r2SCAN meta-GGA gives amorphous Ta$_{12.7}$La$_{8.5}$Zr$_{7.2}$Hf$_{4.2}$O$_{67.4}$ (remark: a learned potential made the glass) a static dielectric constant of 21.552.
r2SCAN meta-GGA predicts that amorphous Ta$_{24.8}$Ti$_{4.4}$O$_{70.8}$ (remark: a learned potential made the glass) has a static dielectric constant of 22.276.
r2SCAN meta-GGA predicts that amorphous Y$_{23.7}$Zr$_{8.8}$La$_{5.7}$O$_{61.8}$ (remark: a learned potential made the glass) has a static dielectric constant of 19.688.
r2SCAN meta-GGA gives amorphous Nb$_{11.9}$Ta$_{9}$Ti$_{9}$O$_{70.1}$ (remark: a learned potential made the glass) a static dielectric constant of 23.767.
r2SCAN meta-GGA gives amorphous Ta$_{17.4}$Ti$_{10.5}$Nb$_{2.1}$O$_{69.9}$ (remark: a learned potential made the glass) a static dielectric constant of 23.201.
r2SCAN meta-GGA predicts that amorphous In$_{20.8}$Zn$_{15.9}$W$_{4.1}$O$_{59.3}$ (remark: a learned potential made the glass) has a static dielectric constant of 16.564.
r2SCAN meta-GGA predicts that amorphous In94Zn6 oxide (remark: a learned potential made the glass) has a static dielectric constant of 16.040.
r2SCAN meta-GGA predicts that amorphous Si–Al–La–O–N (27.2 at.% Si, 10.7 at.% Al, 3.3 at.% La, 25.9 at.% O and 33 at.% N) (remark: a learned potential made the glass) has a static dielectric constant of 9.425.
r2SCAN meta-GGA gives amorphous In$_{25.1}$Sn$_{12.4}$O$_{62.5}$ (remark: a learned potential made the glass) a static dielectric constant of 16.339.
r2SCAN meta-GGA predicts that amorphous Hf–La–O–N (22.3 at.% Hf, 14.9 at.% La, 54.7 at.% O and 8.2 at.% N) (remark: a learned potential made the glass) has a static dielectric constant of 22.572.
r2SCAN meta-GGA predicts that amorphous SiB:H (38 at.% Si, 37 at.% B and 25 at.% H, density 2.259 g/cm³) (remark: a learned potential made the glass) has a static dielectric constant of 15.081.
r2SCAN meta-GGA gives amorphous B:H (62 at.% B and 38 at.% H, density 1.888 g/cm³) (remark: a learned potential made the glass) a static dielectric constant of 8.360.
r2SCAN meta-GGA gives amorphous Ta73Hf21Lu6 oxide (remark: a learned potential made the glass) a static dielectric constant of 17.733.
r2SCAN meta-GGA gives amorphous SnGeSe (atomic ratio Sn:Ge:Se = 5:19:76) (remark: a learned potential made the glass) a static dielectric constant of 8.622.
r2SCAN meta-GGA gives amorphous AsTeSe (atomic ratio As:Te:Se = 31:29:40) (remark: a learned potential made the glass) a static dielectric constant of 18.714.
r2SCAN meta-GGA predicts that amorphous Hf55Al21La18Lu6 oxide (remark: a learned potential made the glass) has a static dielectric constant of 16.306.